Calculated properties

HSE06 predicts that orthorhombic Ag3Sn (biaxially strained by +1% in the (100) plane) has a calculated E_gap of 0.0 eV. Experimentally, unstrained Ag3Sn (Pmmn) has a band gap of 0 eV (a metal, no gap).
r2SCAN gives AgPSe2 (R-3m) an atomic volume of 20 Å³ per atom.
HISS gives CSe2 (Cmce) a calculated direct band gap of 3.493 eV.
HSE06 predicts that rhombohedral GaAl4PAs4 (R3m, rhombohedral) has a calculated E_gap of 2.0 eV.
SevenNet-0 (machine-learned potential) predicts that orthorhombic VMo6Cr intermetallic (Cmmm, orthorhombic) has an atomic volume of 15 Å³ per atom.
r2SCAN gives tetragonal ZrNi2Si2 (zirconium nickel silicide) (I4/mmm, tetragonal) ([100]–[001] shear strain: +4.5%) a D(E) averaged from about 0.2 eV below to about 0.2 eV above EF of 0.544 states/eV per atom, an elastic strain energy of 8.935 meV per atom and a σ_shear of 4.710 GPa.
TASK gives orthorhombic BeHg3SeTe3 (Amm2, orthorhombic) a lowest photon energy hν with α ≥ 10 μm⁻¹ of 1.992 eV, a spectral reflectance at 589 nm of 32.26 %, a n at 589 nm of 3.513, an extinction coefficient at 589 nm of 0.615, a n at 193 nm of 2.090 and an extinction coefficient at 193 nm of 1.530.
HSE06+D3 predicts that monoclinic SrCaBi4O8 (strontium calcium bismuth oxide) (Cm, monoclinic) has a calculated direct band gap of 4.004 eV.
PET-OMAD-S (machine-learned potential) predicts that InAl2P2Bi (Imm2) has a lowest zone-center optical phonon frequency (negative if imaginary) of 45.16 cm⁻¹.
evGW0@PBEsol predicts that trigonal BaAl2Sn2O8 (barium aluminum tin oxide) (P-3, trigonal) has a calculated E_gap of 5.4 eV.
SOGGA11 predicts that tetragonal Lu2PBi (P4/nmm, tetragonal) has an atomic volume of 30 Å³ per atom.
PET-OMAD-S (machine-learned potential) predicts that tetragonal GeSiO4 (I4_1md, tetragonal) (biaxially strained by -3% in the (001) plane) has an elastic strain energy of 22.59 meV per atom and a mean in-plane normal stress in the tension-positive convention of -14.80 GPa.
vdW-DF2 predicts that hexagonal SiHBr3 (P6_3, hexagonal) (under an applied pressure of 4 GPa) has an atomic volume of 25 Å³ per atom.
PET-OMat-S (machine-learned potential) gives hexagonal Ru7Mo3 intermetallic (P-6m2, hexagonal) an atomic volume of 14 Å³ per atom.
SCAN gives monoclinic GaAlBP3 (Cm, monoclinic) (lattice parameters set to GaAlBAs3 values) a calculated E_gap of 1.3 eV.
PBEsol predicts that wurtzite-derived β-CuGaO2 ([001] axis strained by -2.4%, remaining dimensions unchanged) has a lowest photon energy hν with α ≥ 10 μm⁻¹ of 1.850 eV, a spectral reflectance at 589 nm of 19.63 %, a n at 589 nm of 2.398, an extinction coefficient at 589 nm of 0.623, a n at 193 nm of 1.883 and an extinction coefficient at 193 nm of 0.834.
r2SCAN gives cubic CoFe2Si (cobalt iron silicide) (Fm-3m, cubic) a D(E) averaged from about 0.2 eV below to about 0.2 eV above EF of 0.688 states/eV per atom, an average Fermi velocity of 4.391 10⁵ m/s, a spin polarization near the Fermi level of -52.01 % and a largest on-site spin moment of 2.357 Bohr magnetons.
PBEsol predicts that cubic Pd3Sb (palladium antimonide) (Pm-3m, cubic) has a bulk modulus B of 177 GPa.
PBEsol gives hexagonal Gd2O3 ([11-20]–[1-100] shear strain: +1.8%) a magnetic moment of 2.8 Bohr magnetons per atom.
HSE06+D3 gives rhombohedral CuCN (R3m, rhombohedral) (remark: doubtful: it relaxed to a cell whose proportions differ from the given one's by over 8%) an atomic volume of 19 Å³ per atom.
PBEsol predicts that 4H-Ag (P63/mmc) (+3% shear strain between [1-100] and [11-20]) has a D(E) averaged from about 0.2 eV below to about 0.2 eV above EF of 0.271 states/eV per atom, an average Fermi velocity of 13.69 10⁵ m/s, an elastic strain energy of 1.249 meV per atom and a σ_shear of 1.006 GPa.
HSE06+D3(BJ) gives tetragonal Bi4Ge3O12 (I4/mmm, tetragonal) (uniaxial strain ∥ [110]: +1.5%) a lowest photon energy hν with α ≥ 10 μm⁻¹ of 4.815 eV, a spectral reflectance at 589 nm of 16.62 %, a n at 589 nm of 2.376, an extinction coefficient at 589 nm of 0.000, a n at 193 nm of 2.981 and an extinction coefficient at 193 nm of 1.711. When unstrained Bi4Ge3O12 (I-43d) is measured, the refractive index is 2.098 (single crystal, at 630 nm).
rev-vdW-DF2 predicts that monoclinic HfSn2Te6 (hafnium tin telluride) (C2/m, monoclinic) has an atomic volume of 31 Å³ per atom.
HSE12s gives rhombohedral Sc4PtNi2Al intermetallic (R-3m, rhombohedral) a calculated E_gap of 0.0 eV.